Simulation summary

- orthorhombic Ru$_{3}$GaAl$_{2}$ [Cmmm], (010) surface plane, 12.6 Å thick: r2SCAN+SOC electronic density of states near the Fermi level (within about 0.2 eV) 0.918 states/eV per atom
- InAl2As3 [Cc], (010) surface, 12.3 Å film: SOGGA (remark: doubtful: it includes the strain energy of another functional's geometry) specific surface energy 0.69 J/m²
- orthorhombic ordered Cd$_{0.25}$Zn$_{0.75}$Se [Pmm2], neutral V$_{\mathrm{Se}}$ defect (next to 1 Cd and 3 Zn), 32-atom supercell, elemental reference states: GGA-PBEsol defect formation enthalpy ΔH$_{f}$ 3.09 eV
- CaAg3Ga2 [P6/mmm], neutral Ga-on-Ag antisite, 36-atom cell, from the pure elements: r²SCAN defect formation enthalpy ΔH$_{f}$ -0.04 eV